We ran PBE on HfTa3Si4 (space group Pm) and found that its volume per atom is 15.9 Å3/atom.